Q: What does rev-vdW-DF2 give for N adatom on the Ru(0001) surface with an initial CH2CHCHCH2 areal density of 2.0 nm⁻² (in-plane cell area 1.02 nm²)?
A: The Bader charge on the adsorbate (net) is -0.90 e, the ΔΦ_ads is 0.09 eV and the highest unscaled harmonic adsorbate frequency ω_max is 537 cm⁻¹.

Q: What does rev-vdW-DF2 give for Mo(CH3C(CH2)(CH3)N)((CH3)3CN) adsorbed on Si-terminated Mo5Si3(110)?
A: The Bader charge on the adsorbate (net) is -2.02 e, the adsorption-induced work function shift Δφ for a surface area of 1.68 nm² per adsorbate is -0.91 eV and the highest unscaled harmonic adsorbate frequency ω_max is 3023 cm⁻¹.

Task: estimate the rev-vdW-DF2 result for CH3C(O)CHCCCH adsorbed on Rh(100).
Answer: Bader charge on the adsorbate (net) -0.76 e, adsorption-induced work function shift Δφ for a surface area of 1.16 nm² per adsorbate -0.64 eV and highest unscaled harmonic adsorbate frequency ω_max 3042 cm⁻¹

Q: What does rev-vdW-DF2 give for Ru(tmm)(CO) adsorbed on Al/Ru-terminated RuAl(110) (tmm: trimethylenemethane)?
A: The Bader charge on the adsorbate (net) is -1.14 e, the adsorption-induced work function shift Δφ for a surface area of 1.01 nm² per adsorbate is -0.37 eV and the highest unscaled harmonic adsorbate frequency ω_max is 3068 cm⁻¹.